Computed values

- K<sub>3</sub>AuSe<sub>2</sub> (space group No. 167), conduction electrons: r²SCAN + SOC Seebeck coefficient at 300 K (doping 1e+18 per cm³) -420 μV/K, Seebeck coefficient at 300 K (doping 1e+19 per cm³) -228 μV/K, Seebeck coefficient at 300 K (doping 1e+20 per cm³) -76 μV/K
- Ti<sub>5</sub>TaC<sub>6</sub> (space group No. 12): r2SCAN (remark: without LO-TO splitting) highest zone-center phonon frequency 765 cm⁻¹
- SrZnAsO (space group No. 164): r2SCAN electronic permittivity 6.96, ionic permittivity 5.20, refractive index 2.64, birefringence 0.407, reflectance below the gap 0.203, electronic polarisability 12.5 Å³ per formula unit
- Cu<sub>7</sub>Ag (space group No. 123): r2SCAN rms displacement along one axis at 298 K (Cu) 0.087 Å, rms displacement along one axis at 298 K (Ag) 0.088 Å